Simulation summary

compound  case  functional  remark  adsorption free energy in the harmonic approximation at 200 °C and 10 Pa [eV]  adsorption free energy in the harmonic approximation at 300 °C and 10 Pa [eV]  adsorption free energy in the harmonic approximation at 400 °C and 10 Pa [eV]
HN(CH3)2 adsorbed on Si-terminated IrSi(011) (axes b < a < c)  -  rev-vdW-DF2  this method missed its lab check on binding energies  -0.39  -0.13  0.12
IrI3 on Al/Ir-terminated IrAl(110)  -  r²SCAN+rVV10//rev-vdW-DF2  the same calculation in rev-vdW-DF2 missed its lab check on binding energies; some starts fell apart, so it may be short-lived  -4.79  -4.49  -4.18
MoOBr<sub>2</sub> on a tetragonal MoSi<sub>2</sub>(110) surface terminated by both Mo and Si atoms  -  r²SCAN+rVV10//rev-vdW-DF2  the same calculation in rev-vdW-DF2 missed its lab check on binding energies  -3.30  -2.98  -2.67
CHCOH/Rh(211) adsorption system  -  rev-vdW-DF2  this method missed its lab check on binding energies  -2.41  -2.13  -1.85
Al(EtCp)I2 adsorbed on Al/Co-terminated CoAl(110)  -  RPBE//rev-vdW-DF2  the same calculation in rev-vdW-DF2 missed its lab check on binding energies; a bond is so stretched that an adsorbate may be little more than its pieces; some starts fell apart, so it may be short-lived  -0.19  0.13  0.45
CH2NH adsorbed on Si/Ti-terminated C54-TiSi2(131) (axes a < b < c)  -  optB88-vdW//rev-vdW-DF2  the same calculation in rev-vdW-DF2 missed its lab check on binding energies  -0.85  -0.57  -0.30
O2 adsorbed on Ru(10-15)  -  optB88-vdW//rev-vdW-DF2  the same calculation in rev-vdW-DF2 missed its lab check on binding energies; some starts fell apart, so it may be short-lived  -1.68  -1.44  -1.20
AlH2(Me-amd) adsorbed on Al/Rh-terminated RhAl(110)  Me-amd: N,N'-dimethylacetamidinate  r²SCAN+rVV10//rev-vdW-DF2  the same calculation in rev-vdW-DF2 missed its lab check on binding energies  -2.56  -2.29  -2.02
AlH(CH<sub>3</sub>)Br/Al<sub>3</sub>Sc(111) with mixed Al/Sc termination  -  RPBE//rev-vdW-DF2  the same calculation in rev-vdW-DF2 missed its lab check on binding energies; some starts fell apart, so it may be short-lived  0.27  0.53  0.79
adsorbed SiO on Si-terminated NiSi<sub>2</sub>(111)  -  r²SCAN+rVV10//rev-vdW-DF2  the same calculation in rev-vdW-DF2 missed its lab check on binding energies  -1.74  -1.49  -1.24
CH<sub>3</sub>C(CH<sub>3</sub>)NCCH/CoSi(100) with mixed Co/Si termination  -  rev-vdW-DF2  this method missed its lab check on binding energies  -1.08  -0.76  -0.45
CpH adsorbed on Si-terminated PtSi(011) (axes b < a < c)  -  optB88-vdW//rev-vdW-DF2  the same calculation in rev-vdW-DF2 missed its lab check on binding energies  -0.75  -0.46  -0.18